{"compound": "RbCrSe2", "space_group": "R3m", "method": "HSE12s", "calculated E_gap [eV]": 1.51}
{"compound": "GaMoO4F", "space_group": "P4/nmm", "method": "GGA-PBEsol", "bulk elastic modulus [GPa]": 101}
{"compound": "CdZn3Se3Te", "space_group": "P3m1", "system": "+1.5% uniaxial strain along [11-20]", "method": "SevenNet-0 (machine-learned potential)", "remark": "without LO-TO splitting", "ω_max(Γ) [cm-1]": 203}
{"compound": "CdGeAsSb", "space_group": "Cc", "system": "-1% biaxial strain in the (100) plane", "method": "r²SCAN", "strain energy per atom [meV per atom]": 1.873, "⟨σ∥⟩ (tension positive) [GPa]": -1.078}